SiF3-NHSiH3 + H2O reaction in aqueous solution (Si–N cleavage, silicon nitride cluster model), pure water, 6 explicit water molecules added, via the associative pathway by B3LYP-D4/C-PCM (remark: this method missed its lab check; rough, as its top isn't a saddle; ωB97M-V's Si-N barriers are far below those from measured etch rates) → increase in Gibbs energy at 25 °C across the pair of points setting the barrier in ωB97M-V 19.6 kJ mol⁻¹
Si-O bond cleavage of cluster Si(CF3)(OH)2-OSiH3 (modelling a low-k film or a silane monolayer) by aqueous H3PO4, microsolvated by 3 extra waters, 1 mol/L etchant, associative route by B3LYP-D4/C-PCM (remark: this method missed its lab check) → increase in Gibbs energy at 25 °C across the pair of points setting the barrier in ωB97M-V 49.2 kJ mol⁻¹
SiH2(SiH2)4 + OH⁻ reaction in water (Si-Si cleavage at SiH2-SiH2, ring cluster model of a-Si), microsolvated by 3 extra waters, 1 mol/L etchant, associative route by B3LYP-D4/C-PCM (remark: this method missed its lab check) → increase in Gibbs energy at 25 °C across the pair of points setting the barrier in ωB97M-V 79.3 kJ mol⁻¹
NH2O⁻-induced splitting of the Si–N bond of the water-solvated silicon nitride cluster Si(NH2)2F-NHSiH3, microsolvated by 3 extra waters, 1 mol/L etchant, associative route by B3LYP-D4/C-PCM (remark: this method missed its lab check; ωB97M-V's Si-N barriers are far below those from measured etch rates) → increase in Gibbs energy at 25 °C across the pair of points setting the barrier in ωB97M-V 48.5 kJ mol⁻¹
the aqueous cleavage of the Si-Si bond of SiH3-SiH3 (a cluster model of silicon) by water, 2 further explicit waters, in pure water, direct path with no adduct by B3LYP-D4/C-PCM (remark: this method missed its lab check) → increase in Gibbs energy at 25 °C across the pair of points setting the barrier in ωB97M-V 161.5 kJ mol⁻¹
aqueous cleavage of the Si-C bond of SiF3-C2H5 (a cluster model of a low-k film, as made or after a plasma) by acid hydrolysis with H3O⁺, microsolvated by 3 extra waters, 1 mol/L etchant, associative route by B3LYP-D4/C-PCM (remark: this method missed its lab check; probably too high, as the hydronium must stay beside the bond) → increase in Gibbs energy at 25 °C across the pair of points setting the barrier in ωB97M-V 188.4 kJ mol⁻¹
Ge-O bond scission by aqueous OH⁻ in GeF3-OSi(OH)3 (a model cluster for Ge silicate), microsolvated by 3 extra waters, 1 mol/L etchant, associative route by B3LYP-D4/C-PCM (remark: this method missed its lab check) → increase in Gibbs energy at 25 °C across the pair of points setting the barrier in ωB97M-V 34.7 kJ mol⁻¹
Si-F hydrolysis of Si(SiH3)3-F by H2O (halogen-etched Si cluster model, aqueous), pure water, 4 explicit water molecules added, via the associative pathway by B3LYP-D4/C-PCM (remark: this method missed its lab check) → increase in Gibbs energy at 25 °C across the pair of points setting the barrier in ωB97M-V 83.4 kJ mol⁻¹